amorphous Ga-Zn mixed oxide with a molar Ga-to-Zn ratio of 1:5, O atom (bonded to 2 Ga and 2 Zn; to 2 Ga and 1 Zn without the defect; 2.33 Å from the defect) at an O vacancy holding one H (charge +1; as H on metal; the missing O was bonded to 1 Ga and 3 Zn; nearest metals Ga at 1.8 Å, Zn at 2.0 Å, Zn at 2.5 Å, Zn at 2.7 Å and Ga at 3.2 Å) by r²SCAN (remark: such values missed their lab check; a learned potential made the glass) -> C_Q(¹⁷O) -3.75 MHz, asymmetry parameter η of the electric field gradient tensor 0.51
bare Ta(110), C atom (in CO; bonded to O, and to 4 Ta of the surface) of the adsorbed product of the step W(CO)5* → W(CO)4* + CO* (earlier: W(CO)6 dissociates at its bond to CO), coverage 0.81 per nm² by r2SCAN ΔSCF on r2SCAN+rVV10 geometries (remark: its lab check passed, but had no case like this; the product may have lower forms) -> BE(C 1s) relative to the Fermi edge with single-line experimental calibration 284.05 eV
rutile TiO2 in P4_2/mnm, Mn at the Ti position, charge 0, spin 3/2, about D2h symmetry, nucleus: Mn with 6 O at 1.90 to 1.93 Å, part of the defect and with the most spin by r2SCAN on HSE06 geometries (remark: not checked against measurements) -> ⁵⁵Mn quadrupole coupling constant CQ 14.0 MHz
bare Si0.5Ge0.5(100), with buckled dimers (p(2×2)), one impact of a neutral 50 eV Ar atom, incident along the normal, aimed at a point 0.1 Å from the middle of the widest gap between the top atoms, on a line that passes 0.51 Å from Ge 2.9 Å below the top and 1.52 Å from Ge 4.3 Å below the top, slab at 0 K, depths below the host's highest atom, negative above it by r2SCAN molecular dynamics (remark: the slab is thin for this impact; one trajectory, not a mean) -> instantaneous depth of the bombarding particle 0.8 fs into the trajectory -2.12 angstrom, instantaneous depth of the bombarding particle 5 fs into the trajectory -1.47 angstrom, instantaneous depth of the bombarding particle 9.2 fs into the trajectory -0.82 angstrom, instantaneous depth of the bombarding particle 13.4 fs into the trajectory -0.17 angstrom, instantaneous depth of the bombarding particle 17.7 fs into the trajectory 0.48 angstrom, instantaneous depth of the bombarding particle 22.2 fs into the trajectory 1.12 angstrom
GaAl7N8 in Cm, Au on Ga's site, an ordered alloy by HSE -> max. stable charge state q 1 e, minimum stable charge q_min -2 e
ordered Hf0.5Zr0.5O2 in Pc, Rh at the Hf position, polar orthorhombic phase, Hf and Zr in alternate (001) planes, charge -2, spin 1/2, about C1 symmetry, nucleus: O with 2 Zr at 1.96 to 2.05 Å and 1 Rh at 2.26 Å, 2.26 Å from the atom with the most spin by r2SCAN on HSE06 geometries (remark: in a test radical the isotropic part was over 25% off the all-electron value) -> ¹⁷O hyperfine coupling (Axx + Ayy + Azz)/3 -69.7 MHz, uniaxial hyperfine constant b of the oxygen-17 nucleus (A∥ = a + 2b) -14.8 MHz
monoclinic HfO2, O vacancy adjacent to N at the O position, on the O site with 3 Hf neighbours at a mean 2.08 Å and the O site with 3 Hf neighbours at a mean 2.08 Å, net spin 0 μB at charge +3 and 1 μB at charge +2, in a metastable form at charge +2 by r²SCAN (remark: one charge is never the lowest (negative U); such energies were too low in their lab check) -> Eem for electron capture at q = +3 (vertical, if radiative) 0.54 eV, vertical photoionization energy for electron emission from charge state +2 2.80 eV
a-In–Ga–Zn–O with cation ratio In:Ga:Zn = 1:4:1, O atom (neighbours Ga at 1.88 Å (which has 4 O), Ga at 1.93 Å (4 O), In at 2.31 Å (6 O); 2.22 Å from the defect) at an O vacancy (charge +2; the missing O was bonded to 1 Ga and 2 Zn; nearest metals Ga at 2.2 Å, Zn at 2.4 Å, Zn at 2.6 Å, Ga at 3.2 Å and Ga at 3.5 Å) by r2SCAN with a full core hole (remark: such values missed their lab check; a learned potential made the glass; includes a lasting rearrangement of the glass) -> O K-edge XANES onset shift (same atom, with defect minus without) -0.26 eV, shift in the center of gravity of the O K-edge absorption relative to the same atom without the defect 0.22 eV
α-Al2O3 in R-3c, C on Al's site next to Ga on Al's site, charge +3, C1 symmetry, local vibrational mode: the 3rd highest of 3, mostly of atoms other than the defect's C by RPBE at r2SCAN's lattice (remark: its lab check passed, but had no case like this) -> harmonic frequency ω 1034 1/cm
hydrogenated amorphous silicon, with 10% H (modelled as H12Si108), reaction Si-Si + CH3OH → Si-OCH3 + H-Si of one molecule with one Si-Si bond, at one 2.29 Å bond picked as typical, with the attacked Si bonded to 2 H and 2 Si, and the leaving Si to 4 Si at angles of 101°, 103° and 132° to the bond by rev-vdW-DF2 on r2SCAN+rVV10 geometries (remark: the same calculation in r2SCAN+rVV10 missed its lab check on reaction energies; a learned potential made the glass; other bonds change too; some cells of the glass have a lower form; the attacked bond doesn't fully break) -> energy of the product minus that of the free molecule plus the empty glass 1.63 eV
first transition state in the aqueous cleavage of the Si-C bond of Si(OH)F2-CH2SiH3 (a cluster model of SiC or SiCO) by F⁻ with NH4⁺, 3 further explicit waters, etchant at 1 mol/L, its parts already together, associative path; at this point: Si-F forms by B3LYP-D4/C-PCM -> silicon–carbon separation along the bond to the leaving group 1.841 angstrom, imaginary frequency (absolute value) 131 1/cm, forming Si–F bond distance 2.363 angstrom, entering group–reaction centre–leaving group angle 84 deg
*CH3CH(CH3)OH → *CH3CH(CH3)O + *H on Ru(0001) predosed with chlorine to 5.9 atoms nm⁻², 1.02 nm² cell by optB88-vdW//rev-vdW-DF2 (remark: the same calculation in rev-vdW-DF2 missed its lab check on clean surfaces' barriers; any barrier to entering the layer is left out) -> ETS relative to the gas-phase reactant -0.10 eV